According to rev-vdW-DF2, Pb₂Sn₂SeS₃ [Fmm2, orthorhombic] (remark: doubtful: it includes the strain energy of another functional's geometry) has a mixing enthalpy with respect to Pmm2 PbSnS₂ and Pmm2 PbSnSe₂ of 4.056 meV atom⁻¹.